We ran PBE-D3 on SiGeO$_4$ zeolite TON with 1 bridging CF$_2$ groups and found that its optical index n is 1.540, its DC dielectric constant is 4.28 and its theoretical density is 2.66 g/cc.
We ran PBE-D4 on Be ZIF with 2-Br linkers containing Cl at the 4,5-positions and found that its optical index n is 1.574, its DC dielectric constant is 2.74 and its maximum cavity diameter is 8.51 Å.
When Be ZIF with 2-Br linkers containing H at the 4,5-positions is calculated with PBE-D3, the optical index n is 1.462, the DC dielectric constant is 2.33 and the theoretical density is 1.54 g/cc.